Computed values

| crystal | system | method | remark | segregation energy at the most stable site, relative to a substitutional site in bulk Rh (negative = favorable segregation) [eV] |
|---|---|---|---|---|
| manganese solute at the Σ7 CSL symmetric tilt boundary (321)[-111] in fcc rhodium | A = 0.81 nm² per solute | r2SCAN | this method missed its lab check | -0.07 |